| Crystal | Functional | Remark | E_seg relative to the most stable bulk Ir site (negative = bound) [eV] |
|---|---|---|---|
| grain boundary diffusion of Cu along the Σ5 (310)[001] symmetric tilt grain boundary in fcc Ir | PBEsol | the same calculation in r2SCAN missed its lab check | -0.23 |